Calculated properties

Within rev-vdW-DF2, Ni(CH3NC(CH3)NCH2)(Me-amd) adsorbed on Ni/Si-terminated NiSi(111) (Me-amd: N,N'-dimethylacetamidinate) is found to have a smallest bond length between Ni of the adsorbate and Si of the surface of 2.19 Å, a shortest Ni-Ni bond length at the adsorbate/surface interface of 2.59 Å, a smallest bond length between C of the adsorbate and Si of the surface of 1.94 Å, a smallest bond length between N of the adsorbate and Si of the surface of 1.84 Å, a smallest bond length between N of the adsorbate and Ni of the surface of 2.04 Å and a r$_{max}$(C–N), adsorbate-internal bonds of 1.47 Å.